Computed values

Q: What does DFT-LDA give for a neutral As vacancy defect (site 3 of 5) in Al7P2As5 (space group Cm) (42-atom cell, from the pure elements) (remark: doubtful: it includes the strain energy of another functional's geometry)?
A: The formation energy is 4.2 eV.

Task: estimate the PET-OMat-S (machine-learned potential) result for a neutral Cu interstitial in TlIn4I5 (space group Immm) (30-atom cell, from the pure elements).
Answer: formation energy 1.3 eV

Q: What does optB88-vdW give for a neutral In-on-Sb antisite (next to 3 Ga and 1 In) in ordered In0.25Ga0.75As0.25Sb0.75 (space group R3m) (32-atom cell, from the pure elements) (remark: doubtful: it includes the strain energy of another functional's geometry)?
A: The formation energy is 1.1 eV.

Task: estimate the r²SCAN result for a neutral Zn-on-S antisite (site 4 of 4) in ordered Mg0.4Zn0.6S0.8Se0.2 (space group Imm2) (30-atom cell, from the pure elements).
Answer: formation energy 5.5 eV

Task: estimate the GGA-PBEsol result for a neutral He interstitial in FeTeSe (space group P2/m) (24-atom cell, from the pure elements).
Answer: formation energy 2.0 eV

Q: What does HSE give for a neutral Y vacancy defect in YPt2Zn (space group P4/mmm) (32-atom cell, from the pure elements) (remark: doubtful: it includes the strain energy of another functional's geometry)?
A: The formation energy is 3.9 eV.

Task: estimate the MACE-MPA-0 (machine-learned potential) result for a neutral Al-on-Hf antisite (site 4 of 5) in Hf12ZrAl3 (space group P4/mmm) (32-atom cell, from the pure elements).
Answer: formation energy -0.6 eV

Q: What does HSE give for a neutral La vacancy defect in LaCo2Zn5 (space group Immm) (32-atom cell, from the pure elements) (remark: doubtful: it includes the strain energy of another functional's geometry)?
A: The formation energy is 4.5 eV.